DFT results

Compound  System  Functional  Mean d_Zr-O to the surface prior to the kick [Å]  Zirconium–fluorine bond length to the surface before the kick [Å]  Fluorine–zirconium bond length to the surface before the kick [Å]  r(Zr–F) within the group, before the kick [Å]  Σq_Bader of the group before the kick [e]  Bader charge on the kicked Zr atom before the kick [e]
(001)-oriented fluorinated monoclinic ZrO2 with 7.5 bridging F per nm²  recoil ejection of ZrF from the surface, outward-normal kick to the whole ZrF group incl. shared ligands, 4 Zr-O, 1 Zr-F and 1 F-Zr bonds to the surface, Zr 1.14 Å below the highest atom, 1.07 nm² cell, 0 K  r2SCAN  2.07  2.14  2.14  2.11  1.91  2.66